## amorphous InGaZnO4, Zn atom (with a share of the trapped electrons; neighbours O at 1.96, 2.00 and 2.18 Å; nearest metal Zn at 2.55 Å; 4.4 Å from the defect) at an O vacancy holding one H (charge -1; as H on metal; the missing O was bonded to 1 In, 2 Ga and 1 Zn; nearest metals Ga at 1.8 Å, Ga at 2.1 Å, In at 2.3 Å, Zn at 2.4 Å and In at 3.7 Å)
r²SCAN results
remark: such values missed their lab check; a learned potential made the glass; metals trap two of the electrons, and in HSE06 such forms are almost never as stable as charge +1
quadrupole coupling C_Q of ⁶⁷Zn: -19.6 MHz
field-gradient asymmetry η: 0.58